Calculated properties

Task: estimate the rev-vdW-DF2 result for Ni(iPr-amd) adsorbed on Ni-terminated δ-Ni2Si(100) (axes b < a < c) (iPr-amd: N,N'-diisopropylacetamidinate).
Answer: shortest interfacial Ni–Si bond, adsorbate Ni to surface Si 2.31 angstrom, shortest adsorbate-surface Ni-Ni bond length 2.39 angstrom, shortest interfacial N–Si bond, adsorbate N to surface Si 1.93 angstrom, shortest interfacial N–Ni bond, adsorbate N to surface Ni 2.04 angstrom, maximum C–C bond distance in the adsorbate 1.54 angstrom and nickel–nitrogen bond length in the adsorbate 1.93 angstrom

Q: What does rev-vdW-DF2 give for Ni(CH3N(CH3)CH2C(CH3)O) adspecies on the Si-terminated (111) surface of NiSi2?
A: The shortest interfacial Ni–Si bond, adsorbate Ni to surface Si is 2.19 angstrom, the shortest adsorbate-surface Ni-Ni bond length is 2.52 angstrom, the shortest interfacial O–Si bond, adsorbate O to surface Si is 1.69 angstrom, the shortest interfacial N–Si bond, adsorbate N to surface Si is 2.11 angstrom, the nickel–carbon bond length in the adsorbate is 1.99 angstrom and the maximum C–C bond distance in the adsorbate is 1.53 angstrom.

Task: estimate the rev-vdW-DF2 result for Ni(cyclo[CCHCHCHCH])Cp adsorbed on Ni/Si-terminated NiSi(111).
Answer: shortest interfacial Ni–Si bond, adsorbate Ni to surface Si 2.23 angstrom, shortest interfacial C–Si bond, adsorbate C to surface Si 1.96 angstrom, maximum C–C bond distance in the adsorbate 1.52 angstrom and longest Ni–C bond in the adsorbed species 2.24 angstrom